Computed values

InGaAl4P6 in P3m1 was studied in HLE17, where its direction-averaged hole mass mh (harmonic mean) equals 0.451 mₑ. Pb2CdSSe2 in Imm2 was studied in r2SCAN (remark: doubtful), where its CBM effective mass equals 0.23 mₑ.